Calculated properties

complex of added hydrogen and a trivalent silicon center (back-bonded to three C) near the interface in structural model 3 of SiO2-covered polar-face 4H-SiC, in the 4H-SiC, 0.7 Å away from interface 1 with SiO2, Si face (0001)
functional: HISS
remark: one site in one model; shallow levels aren't counted; a lower structure may be missing
stable charge state across the 4H-SiC band gap: 0.00 e